Simulation summary

Crystal  Space group  Case  Theory  Remark  Energy of substitution [eV]
Ga3AlN3P  Pm  Zn substituting for Ga (site 1 of 3), 1 in 12  MS-B86bl  doubtful: it includes the strain energy of another functional's geometry  0.71
hexagonal Co₆WNb  P-6m2  Fe_{Co} (site 1 of 2), on 1 of 18 sublattice sites  SevenNet-0 (machine-learned potential)  -  -0.05
tetragonal CoYGe  P4/nmm  Zr_{Y}, on 1 of 8 sublattice sites  DFT-PBEsol  -  0.17
A15 IrMo₃  -  Pd_{Ir}, on 1 of 8 sublattice sites  optB86b-vdW  doubtful: it includes the strain energy of another functional's geometry  0.75
tetragonal Ti₄O₅  I4/m  Sb_{Ti}, on 1 of 16 sublattice sites  DFT-r2SCAN  doubtful  6.08
L12 CuAu₃  -  Ge_{Au}, on 1 of 24 sublattice sites  r2SCAN+D3(BJ)-ATM  -  0.59
monoclinic Mo₃WSSe₇  Pm  Sb_{Mo} (site 1 of 3), on 1 of 12 sublattice sites  SOGGA11  doubtful: it includes the strain energy of another functional's geometry  4.55
rhombohedral CaSnO₃ (calcium stannate)  R-3  P_{Sn}, on 1 of 8 sublattice sites  DFT-r2SCAN  -  2.14
monoclinic TiZr₂HfO₈  C2/m  F_{O} (next to 1 Hf and 2 Zr), on 1 of 24 sublattice sites  DFT-PBEsol  doubtful: the cell isn't fully relaxed  0.62
cubic AuLaSrGe  F-43m  Al_{Ge}, on 1 of 8 sublattice sites  DFT-HSE06  doubtful: it includes the strain energy of another functional's geometry  0.99
CsCl-type RuTi  -  Gd_{Ti}, on 1 of 16 sublattice sites  SOGGA  doubtful: it includes the strain energy of another functional's geometry  2.18
monoclinic Si₄C  C2  Bi_{Si} (site 4 of 5), on 1 of 32 sublattice sites  DFT-PBEsol  -  2.31